crystal, space group, case, theory, result
Pb5S3Te2, R-3m, -1.6% biaxial strain in the (0001) plane, MACE-MPA-0 (machine-learned potential), elastic strain energy 2.931 meV atom⁻¹; mean in-plane normal stress in the tension-positive convention -0.968 GPa
HfSnS4, P-3m1, -, LDA, calculated E_g 0.72 eV
ordered Cd0.5Zn0.5S0.5Se0.5, P3m1, -, PBEsol+D3, electron effective mass 0.10 m_0
Eu4HfAl15, R-3m, -, PBE+U, largest atomic spin magnetic moment 6.670 Bohr magnetons